1. AgBi3S6 (P-1): r²SCAN min. optical phonon freq. at Γ (imag. as negative) 30.78 1/cm